Computed values

PBEsol on HSE06 geometries run on diamond cubic Si (space group Fd-3m), interstitial Sc atom, charge +1, spin 1, about C3v symmetry, nucleus: Si with 4 Si at 2.32 to 2.35 Å, 4.83 Å from the atom with the most spin, mean of 3 alike (remark: the ground state is unsure; the isotropic part lacks core polarization) finished: ²⁹Si isotropic hf coupling (Axx + Ayy + Azz)/3 = -7.84 MHz, axial component b of the ²⁹Si hyperfine tensor (A∥ = a + 2b) = 0.04 MHz